Calculated properties

alpha-Bi2O2(SeO3), shells: O 2p
functional: PBEsol-1/2 on O 2p
Eg^dir − Eg (PBEsol-1/2, O 2p): 0.00 eV